DFT results

Compound; Space group; System; Functional; Remark; top zone-centre optical mode [cm⁻¹]
NiV5; P2/m, no. 10; +1.5% biaxial strain in the (001) plane, other dimensions held; MEAM (force field); without LO-TO splitting; 299
Sr2Au2ZnSi5; Amm2; -0.5% uniaxial strain along [100]; MACE-MPA-0 (machine-learned potential); without LO-TO splitting; 325